Q: What does RPBE ΔSCF on r²SCAN+rVV10 geometries give for a surface Mo atom (bonded to H and 10 Mo, and to C of the adsorbate; level with the adsorbate-free surface's top heavy atom) beside the adsorbed product of the step Et* → CH2=CH2* + H* (earlier: Et is adsorbed alone) on bare Mo(110) slab (adsorbate coverage of 0.89 per nm²) (remark: the product may have lower forms)?
A: The BE(Mo 3d5/2) relative to the Fermi edge with single-line experimental calibration is 227.72 eV and the Mo 3d5/2 CLS relative to the substrate component is -0.18 eV.

Task: estimate the PBEsol ΔSCF on r²SCAN+rVV10 geometries result for a Mo atom (in Cl3MoO; bonded to O and 3 Cl, and to 2 Ru of the surface) of the adsorbed product of the step MoOCl4 → MoOCl3* + Cl* on bare Ru(0001) (coverage 0.99 per nm²) (remark: its lab check passed, but had no case like this; its calibration, in a metal, may not carry over; the product may have lower forms; less sure for a transition metal in a compound).
Answer: BE(Mo 3d5/2) relative to the Fermi edge with single-line experimental calibration 228.67 eV

Task: estimate the r²SCAN ΔSCF on r²SCAN+rVV10 geometries result for a Mo atom (bonded to 6 F) of intact adsorbed MoF6 on bare, unpassivated NiSi(010) (space group No. 62, Pnma setting, b shortest) (adsorbate coverage of 0.89 per nm²) (remark: its lab check passed, but had no case like this; the thin slab distorts; the surface is metastable, as it has a lower form; partly dissociated, with a bond stretched by over 18%; its calibration, in a metal, may not carry over; at best metastable, as a reacted form is lower; about the mean of a spin-split line; less sure for a transition metal in a compound).
Answer: BE(Mo 3d5/2) relative to the Fermi edge with single-line experimental calibration 229.62 eV

Q: What does LAK ΔSCF on r²SCAN geometries give for a Mo atom (bonded to 9 Mo at 2.57 to 3.19 Å and 1 Hf at 3.32 Å; in the electrode's outer plane) in a stack of monoclinic HfO2(010) between Mo(110) electrodes (remark: atoms' shifts narrowly missed their lab check; one small model of the interface)?
A: The Mo 3d5/2 XPS peak position in binding energy (EF = 0, calibrated to one measured peak) is 227.86 eV and the Mo 3d BE shift vs. the electrode-interior average is -0.32 eV.

Q: What does r²SCAN ΔSCF on r²SCAN+rVV10 geometries give for a Mo atom (bonded to 6 C, and to Si of the surface) of intact adsorbed Mo(CO)6 on bare CoSi2(111), ending in a Si-Co-Si trilayer (coverage 0.91 per nm²) (remark: its lab check passed, but had no case like this; its calibration, in a metal, may not carry over; at best metastable, as a reacted form is lower; less sure for a transition metal in a compound)?
A: The BE(Mo 3d5/2) relative to the Fermi edge with single-line experimental calibration is 228.65 eV.

Q: What does HSE06 ΔSCF on r²SCAN+rVV10 geometries give for a Mo atom (in ClMoO2; bonded to 2 O and Cl, and to O of the surface) of reacted MoO2Cl2 (split into ClMoO2 (on O) and Cl (on Ga)) on amorphous InGaZnO4 with 6.9 OH per nm² (coverage 0.86 per nm²) (remark: its lab check passed, but had no case like this; one small patch, and a learned potential made the glass; the surface is metastable, as it has a lower form; its calibration, in a metal, may not carry over; other products may be lower; less sure, as electrons probably drifted into a level that the hole pulls down; functionals disagree widely; less sure for a transition metal in a compound)?
A: The binding energy Eb of the molybdenum 3d5/2 level with respect to the vacuum level of the surface without adsorbates (calibrated to one measured line) is 238.32 eV.

Q: What does r²SCAN ΔSCF on r²SCAN+rVV10 geometries give for a Mo atom (in ClMoO2; bonded to 2 O and Cl, and to 3 O of the surface) of the adsorbed product of the step O-H* + MoO2Cl2 → O-MoO2Cl* + HCl on hydroxylated monoclinic ZrO2(001), with 7.5 bridging OH per nm² (coverage 0.93 per nm²) (remark: its lab check passed, but had no case like this; its calibration, in a metal, may not carry over; the product may have lower forms; less sure, as electrons probably drifted into a level that the hole pulls down; functionals disagree widely; less sure for a transition metal in a compound)?
A: The binding energy Eb of the molybdenum 3d5/2 level with respect to the vacuum level of the surface without adsorbates (calibrated to one measured line) is 237.45 eV.

Task: estimate the HSE06 ΔSCF on r²SCAN+rVV10 geometries result for a Mo atom (in ClMoO2; bonded to 2 O and Cl, and to O of the surface) of the adsorbed product of the step O-H* + MoO2Cl2 → O-MoO2Cl* + HCl on Si(111)–OH (one Si–OH bond on each surface Si) (adsorbate coverage of 0.87 per nm²) (remark: its lab check passed, but had no case like this; an idealized termination; its calibration, in a metal, may not carry over; the product may have lower forms; less sure, as electrons probably drifted into a level that the hole pulls down; functionals disagree widely; less sure for a transition metal in a compound).
Answer: binding energy Eb of the molybdenum 3d5/2 level with respect to the vacuum level of the surface without adsorbates (calibrated to one measured line) 236.91 eV